First-principles data

Q: What does LDA give for a (110)-oriented surface of gallite (copper gallium sulfide) (9.5 Å slab)?
A: The electron affinity (EA) is 4.34 eV.

Q: What does PBE+D4 give for a (110)-oriented tetragonal Li₄BaN₂ surface (I4₁/amd) (5.5 Å slab) (remark: doubtful: it includes the strain energy of another functional's geometry)?
A: The surface energy σ is 1.03 J/m2.

Task: estimate the rev-vdW-DF2 result for hexagonal NbSSe (P6₃mc).
Answer: formation energy per atom -1.05 eV atom⁻¹

Q: What does GGA-PBEsol give for substitutional zirconium in orthorhombic hafnium (Hf) (Cmcm) (+0.75% equibiaxial strain parallel to (101̄0), Zr doping level 12.5%)?
A: The lattice parameter a is 3.180 Å, the lattice parameter b is 5.450 Å, the c lattice constant is 5.027 Å, the ⟨d⟩ from the doped site to its 12 NNs is 3.137 Å and the change in cell volume per atom is 0.197 %.